DFT results

second transition state in the aqueous cleavage of the Si-O bond of Si(CH3)(OH)2-OSi(OH)3 (a cluster model of a low-k organosilicate) by HF2⁻ with NH4⁺, 3 further explicit waters, etchant at 1 mol/L, its parts already together, associative path; at this point: H transfer; B3LYP-D4/C-PCM; Si(central)–O(leaving) bond length: 1.742 Å; imaginary frequency (absolute value): 460 cm^-1
the second transition state in the aqueous cleavage of the Si-O bond of SiF3-OSi(OH)3 (a cluster model of SiO2) by H3PO4, no further explicit waters, etchant at 1 mol/L, associative path; at this point: H transfer; B3LYP-D4/C-PCM; Si(central)–O(leaving) bond length: 1.823 Å; imaginary frequency (absolute value): 709 cm^-1
the second intermediate in the aqueous cleavage of the Si-O bond of Si(OH)F2-OSiH3 (a cluster model of SiO2) by water, 2 further explicit waters, in pure water, associative path; at this point: adduct; B3LYP-D4/C-PCM; Si(central)–O(leaving) bond length: 1.873 Å
the second transition state in the aqueous cleavage of the Si-O bond of SiF-O at a corner of the prism Si6O9, on the edge between its two triangles, whose other corners bear H (a cluster model of SiO2) by water (helped by H3PO4), 3 further explicit waters, etchant at 1 mol/L, associative path; at this point: H transfer; B3LYP-D4/C-PCM; Si(central)–O(leaving) bond length: 1.684 Å; imaginary frequency (absolute value): 406 cm^-1
the second transition state in the aqueous cleavage of the Si-O bond of Si(OH)3-OC2H5 (a cluster model of deposited SiO2) by H3PO4, 3 further explicit waters, etchant at 1 mol/L, associative path; at this point: Si-O breaks; B3LYP-D4/C-PCM; Si(central)–O(leaving) bond length: 2.247 Å; imaginary frequency (absolute value): 111 cm^-1
second transition state in the aqueous cleavage of the Si-O bond of Si(OH)3-OH by water (helped by H2PO4⁻), 3 further explicit waters, etchant at 1 mol/L, associative path; at this point: H transfer; B3LYP-D4/C-PCM; Si(central)–O(leaving) bond length: 1.801 Å; imaginary frequency (absolute value): 319 cm^-1